Ag-Cu-Al compound Ag2Cu4Al (R3m), (11-20) surface plane, 4.1 Å thick layer; PET-OMat-S (machine-learned potential); surface energy γ: 1.2 J m⁻²
hilgardite-1A (Ca2H2B5O10Cl); DFT (r2SCAN); lattice parameter a: 6.285 Å; cell length b: 6.468 Å; lattice parameter c: 6.571 Å
MnPd5 (Amm2); DFT-PBEsol; lattice parameter a: 4.470 Å; cell length b: 8.179 Å; lattice parameter c: 4.739 Å
monoclinic LaTaO4 (P21/c); r²SCAN+D3(BJ); computed maximum gap around the Fermi energy: 3.976 eV; computed energy gap between occupied and unoccupied states: 3.976 eV
Pb4CdS5 (I4/m), (100) surface, 9.2 Å film; hybrid DFT (HSE06); CBM depth below vacuum: 3.1 eV
Mg-Pd-Sn compound Mg8Pd2Sn3 (Cmmm), neutral magnesium monovacancy (VMg) (9-fold site), 26-site supercell; SCAN; density of states N(E) averaged over approximately EF ± 0.4 eV: 0.348 states/eV per atom
Zr2TiSe3Te3 (Cm), bismuth dopant on a selenium site (BiSe) (next to 3 Zr), sublattice concentration 1/9; PET-MAD-S 1.6 (machine-learned potential) (remark: doubtful: it includes the strain energy of another functional's geometry); substitution energy E_sub: 2.6 eV
titanium hafnium niobium carbide TiHf4NbC6 (P3m1), neutral carbon monovacancy (VC) (site 4 of 6), 48-site supercell; hybrid DFT (HSE06); density of states N(E) averaged over approximately EF ± 0.4 eV: 0.163 states/eV per atom
FrKScAgCl6 (F-43m); r²SCANh; computed Eg: 4.5 eV
strontium palladium phosphide Sr2Pd4P3 (I-4m2), (100) surface plane, 8.4 Å thick layer; DFT-PBEsol; surface energy γ: 1.2 J m⁻²
Sr-Zn-In compound SrZn2In (R3m), (11-20) surface plane, 4.4 Å thick layer; hybrid DFT (HSE06); computed Eg: 0.0 eV
Tl2S2Te (Cmc21), (110) surface plane, 5.9 Å thick layer; DFT (r2SCAN); surface energy γ: 0.2 J m⁻²